Computed values

Al₃Pd (P2₁/m, #11), Cd substitutional on Al (Cd_Al) (3-fold site), dopant: Cd, 2.08% by r2SCAN => D(E) averaged from about 0.4 eV below to about 0.4 eV above E_F 0.251 states/eV per atom
Pd5AgZn4 (P4/mmm), neutral Zn vacancy (site 2 of 2), 40-atom cell by r2SCAN => D(E) averaged from about 0.4 eV below to about 0.4 eV above E_F 0.253 states/eV per atom